DFT results

Crystal & Case & Theory & Remark & Mean optical permittivity \\
\hline
t-HfO$_{2}$ (P42/nmc) with 3.12% N on the anion sites and 1.56% compensating O vacancies (per O site) & clamped to the polar phase's (001) plane at 0% biaxial strain, in its own lowest orientation, Hf32O61N2 cell & r2SCAN+rVV10 & not checked against measurements; the tetragonal cell is distorted, and is tetragonal only on average & 4.80 \\
monoclinic (P21/c) Hf0.5Zr0.5O2 with Mg on 6.25% of the cation sites and W on 6.25% of the cation sites & stress-free, one quasi-random Hf14Zr14Mg2W2O64 cell & PBEsol & not checked against measurements & 5.22 \\
monoclinic (P21/c) ZrO$_{2}$ where La and Sc occupy 6.25% and 6.25% of the cation sites and compensating vacancies occupy 3.12% of the O sites & stress-free, one quasi-random Zr28La2Sc2O62 cell & LDA & not checked against measurements & 5.19 \\
tetragonal (P42/nmc) ZrO2 with Mg on 6.25% of the cation sites and Mo on 6.25% of the cation sites & stress-free, one quasi-random Zr28Mg2Mo2O64 cell & r2SCAN & not checked against measurements; the tetragonal cell is distorted, and is tetragonal only on average; the cell is held, and may deform if free & 5.05 \\
tetragonal (P42/nmc) Hf$_{0.5}$Zr$_{0.5}$O$_{2}$ with uncompensated O vacancies on 3.12% of the O sites & clamped to the polar phase's (001) plane at -2% biaxial strain, in its own lowest orientation, one quasi-random Hf16Zr16O62 cell & r2SCAN & not checked against measurements & 5.32 \\
tetragonal polymorph of Hf$_{0.5}$Zr$_{0.5}$O$_{2}$ (P42/nmc) with 3.12% of its cation sites taken by La and 3.12% by P & stress-free, one quasi-random Hf15Zr15LaPO64 cell & r2SCAN+rVV10 & not checked against measurements; the tetragonal cell is distorted, and is tetragonal only on average & 4.84 \\
t-phase (P42/nmc) HfO$_{2}$ with Ca dopants on 3.12% of cation sites and both compensating (1.56%) and uncompensated (3.12%) vacancies on the O sublattice & stress-free, one quasi-random Hf31CaO61 cell & LDA & not checked against measurements; the tetragonal cell is distorted, and is tetragonal only on average & 5.58 \\
tetragonal (P42/nmc) ZrO2 with Al on 6.25% of the cation sites and compensating vacancies on 1.56% of the O sites, with the dopants filling adjacent cation planes in turn, normal to the polar phase's c axis & stress-free, Zr30Al2O63 cell & r2SCAN+rVV10 & not checked against measurements & 4.98 \\
polar Pca2₁ HfO$_{2}$ with cation-site fractions of 3.12% Sr and 3.12% W & stress-free, one quasi-random Hf30SrWO64 cell & LDA & not checked against measurements & 5.23 \\
monoclinic P21/c ZrO$_{2}$ with 12.5% cation-site Pr doping and 3.12% of O sites vacant for charge compensation & stress-free, one quasi-random Zr28Pr4O62 cell & PBEsol & not checked against measurements & 5.17 \\
P42/nmc tetragonal Hf$_{0.5}$Zr$_{0.5}$O$_{2}$:(Y,F), Y on 3.12% of cation sites, F on 1.56% of anion sites & stress-free, one quasi-random Zr16Hf15YO63F cell & HSE06 & not checked against measurements & 4.55 \\
ZrO$_{2}$ (polar orthorhombic Pca2₁) doped with Eu on 6.25% of the cation sublattice and charge-balanced by vacancies on 1.56% of O sites & stress-free, one quasi-random Zr30Eu2O63 cell & r2SCAN & not checked against measurements & 4.96 \\
polar Pca2₁ HfO$_{2}$ with cation-site fractions of 6.25% Sc and 3.12% Mo & stress-free, one quasi-random Hf29Sc2MoO64 cell & HSE06 & not checked against measurements & 4.50 \\
t-phase (P42/nmc) HfO$_{2}$ with Sr dopants on 3.12% of cation sites and both compensating (1.56%) and uncompensated (3.12%) vacancies on the O sublattice & stress-free, one quasi-random Hf31SrO61 cell & LDA & not checked against measurements; the tetragonal cell is distorted, and is tetragonal only on average & 5.60 \\
tetragonal (P42/nmc) Hf0.25Zr0.75O2 with Ga on 12.5% of the cation sites and compensating vacancies on 3.12% of the O sites & stress-free, one quasi-random Zr21Hf7Ga4O62 cell & r2SCAN & not checked against measurements; the tetragonal cell is distorted, and is tetragonal only on average & 4.84 \\
monoclinic (P21/c) Hf0.5Zr0.5O2 with Al on 6.25% of the cation sites and Cl on 3.12% of the anion sites & stress-free, one quasi-random Hf15Zr15Al2O62Cl2 cell & r2SCAN+rVV10 & not checked against measurements & 4.65 \\